Computed values

We ran GFN1-xTB (tight binding) on ZrPtSe4 (zirconium platinum selenide) [P-3m1, trigonal] (remark: doubtful: it relaxed to a cell whose proportions differ from the given one's by over 8%; without LO-TO splitting) and found that its ω_max(Γ) is 219 cm^-1.
We ran PET-OMat-S (machine-learned potential) on ZrCo6Ge4Si2 [P-6m2, hexagonal] and found that its lowest optical phonon frequency at Γ (imaginary shown as negative) is -79.42 cm^-1.
When a freestanding sheet of ZnCl2 (zinc chloride) (+1% in-plane biaxial strain) is calculated with PBE, the electron affinity (EA) is 3.52 eV.
We ran PBE on In4NPAs2 [Pm, monoclinic] (-2.4% [010] uniaxial strain) and found that its E_strained − E_unstrained is 3.597 meV/atom and its uniaxial stress σ (positive in tension) is -1.754 GPa.